Simulation summary

We ran PBE on Sn2SiGe3N8 (Pm) (remark: doubtful: it includes the strain energy of another functional's geometry) and found that its excess enthalpy over a mechanical mixture of P-6 Sn3Ge3N8 and P-6 Si3Ge3N8 is 50.67 meV per atom.